Computed values

When an O atom (bonded to 2 In, 1 Ga and 1 Zn; 3.35 Å from the defect) at an O vacancy (charge 0; the missing O was bonded to 3 In and 1 Ga; nearest metals In at 1.5 Å, In at 2.1 Å, Ga at 2.5 Å, In at 2.8 Å and Ga at 3.5 Å) in amorphous InGaZnO4 is calculated with r2SCAN (remark: such values missed their lab check; a learned potential made the glass), the ¹⁷O quadrupole coupling constant (C_Q) is -2.12 MHz and the quadrupolar asymmetry is 0.66.